{"compound": "magnesium metastannate", "space_group": "R32", "method": "r2SCAN+rVV10", "electron effective mass [m_0]": 0.29}
{"compound": "CsLiTa2O6", "space_group": "Pmm2", "method": "PBE", "remark": "doubtful", "electron effective mass [m_0]": 0.62}